Simulation summary

At the DFT (r2SCAN) level, a nitrogen–germanium defect pair (N_i–Ge_Ga) in GaN (charge 0, Cs symmetry, local vibrational mode: the highest of 5, mainly a stretch of N-N) shows a share of the mode's kinetic energy (on an N 1.43 Å from the defect's N) of 0.56, a share of the mode's kinetic energy (on the defect's N) of 0.42 and an angle of the motion from the c axis (for the defect's N) of 49 degrees. At the DFT (r2SCAN) level, Hf on Si's site next to Mg on Si's site in beta-Si3N4 (P63/m) (charge -2, C1 but nearly Cs symmetry, local vibrational mode: the 3rd highest of 4, mostly of atoms other than the defect's Mg) (remark: may lie within the host's longitudinal optical band) shows a share of the mode's kinetic energy (on an N 1.93 Å from the defect's Mg) of 0.66, a share of the mode's kinetic energy (on a nearby Si) of 0.13 and a share of the mode's kinetic energy (on an N 1.91 Å from the defect's Mg) of 0.02.